compound & space group & theory & result \\
\hline
LiN3O4·2H2O & No. 15 & r2SCAN+rVV10 shifted to the HSE06 gap & absorption threshold for vertical transitions at α = 1 μm⁻¹ 4.77 eV; calculated onset–gap separation (E_onset − E_gap) 0.01 eV; absorption threshold for vertical transitions at α = 10 μm⁻¹ 4.78 eV; optical absorption coefficient for vertical transitions at a wavelength of 589 nm 0.00 per μm; theoretical maximum power conversion efficiency of a 0.5 μm thick solar cell from direct absorption 0.0 % \\
PaFe2AcO8 & No. 119 & r2SCAN+U & formation energy relative to the convex hull 183 meV per atom; D_calc 6.59 g/cc; ΔHf (incl. SOC) -2.556 eV/atom \\
Y4GeO8 & No. 62 & r2SCAN & closest Ge–O contact distance 1.76 Å; closest Y–O contact distance 2.18 Å \\
V3Te4 & P63/m & r2SCAN+rVV10 & V-site μ_spin magnitude (incl. SOC) 2.09 μ_B \\
Ag3BO3 & R32 & r2SCAN & zz component of the O electric-field-gradient tensor in its principal axis system -6.03 ×10²¹ V/m²; asymmetry parameter of the electric field gradient at O 0.39; absolute value of the nuclear quadrupole coupling constant of oxygen 3.73 MHz; highest NQR transition frequency for O 1.09 MHz \\
Sn2Nb4C & No. 55 & r2SCAN & perceptual lightness L* 77; color coordinate a* -2; b* 3; C* 4 \\
Bi2SnHg & No. 122 & HSE06 & bandgap calculated with spin–orbit coupling (SOC) 0.00 eV \\
Al2IrNiFe2Mn2 & No. 115 & r2SCAN & 3d orbital population per Mn atom (occupied states) 5.7; centroid of the occupied Mn 3d PDOS (EF = 0) -2.55 eV; 3d orbital population per Fe atom (occupied states) 6.9; centroid of the occupied Fe 3d PDOS (EF = 0) -1.99 eV; 3d orbital population per Ni atom (occupied states) 8.8; centroid of the occupied Ni 3d PDOS (EF = 0) -2.37 eV \\
RhFeAs & No. 11 & r2SCAN & worst-axis ρ0λ 54.5 ×10⁻¹⁶ Ω m² \\
AlZn2Ni6 & No. 189 & r2SCAN & closest Ni–Zn contact distance 2.39 Å; closest Ni–Al contact distance 2.40 Å \\
NaTl3Be2Cl8 & P-3m1 & HSE06 & calculated smallest direct gap 5.29 eV; bandgap calculated with spin–orbit coupling (SOC) 4.99 eV; calculated direct band gap with SOC 4.99 eV \\
PbN2H6Br2 & No. 12 & r2SCAN+rVV10 & CBM effective mass 0.66 m_0 \\